According to DFT (PBEsol), RbPb$_2$PBr$_2$ (P$\bar{6}$m2) has a bulk elastic modulus of 32 GPa.
According to MACE-MPA-0 (machine-learned potential), SnGe2O6 (C2) has a bulk elastic modulus of 26 GPa.
At the EAM (force field) level, Fe$_4$Pd (R$\bar{3}$m) shows a bulk elastic modulus of 183 GPa.
According to PET-OMat-S (machine-learned potential), Nb$_4$C$_3$N (Pm$\bar{3}$m) has a bulk elastic modulus of 288 GPa.
At the MACE-MPA-0 (machine-learned potential) level, chalcopyrite MgSnAs$_2$ (I$\bar{4}$2d) shows a bulk elastic modulus of 53 GPa.
According to PET-MAD-S 1.6+D3(BJ) (machine-learned potential), In$_2$GaAl$_3$N$_6$ (P31m) (ordered, space group P31m, 33% unlike pairs) has a bulk elastic modulus of 186 GPa.
According to PET-OMat-S (machine-learned potential), fluorite-type CoSi2 (Fm-3m) has a bulk elastic modulus of 178 GPa. Measurements on CoSi2 (Fm-3m) find a bulk modulus of 158 GPa (298 K, 660 Å film on Si(100), from fitted C11 and C12, Brillouin scattering).
According to revPBE, bcc tantalum has a bulk elastic modulus of 196 GPa. In experiments on Ta (Im-3m), the bulk modulus is 200 GPa (bcc).
At the PET-MAD-S 1.6 (machine-learned potential) level, CuCoOSe (R3m) shows a bulk elastic modulus of 122 GPa.
At the EAM (force field) level, FeCo$_2$Cu (P4/mmm) shows a bulk elastic modulus of 144 GPa.
At the DFT (PBEsol) level, WSe$_3$ (tungsten triselenide) (P6/mmm) shows a bulk elastic modulus of 62 GPa.
According to SevenNet-l3i5 (machine-learned potential), NaMgNdHg (F-43m) (remark: not the ground state) has a bulk elastic modulus of 37 GPa.
According to PET-OMat-S (machine-learned potential), Co$_4$NiSi$_{10}$ (I4/m) has a bulk elastic modulus of 163 GPa.
According to DFT (PBE), CdZnP$_4$ (F222) has a bulk elastic modulus of 51 GPa.
According to PET-OMat-S (machine-learned potential), Ti$_2$VWMn$_4$ (R$\bar{3}$m) has a bulk elastic modulus of 208 GPa.
According to DFT (PBE), InGaSb$_2$ (P3m1) has a bulk elastic modulus of 39 GPa.